Calculated properties

Formula	Space group	System	Functional	Remark	Result
rhombohedral Al5GaAsP5	R3	-	DFT-HSE06	-	median optical transition energy 5.544 eV
BiSb3SeTe5	-	Pb on the Sb site (site 2 of 3) in a sheet, 1 of 6 replaced	revTPSS	doubtful	workfunction 5.1 eV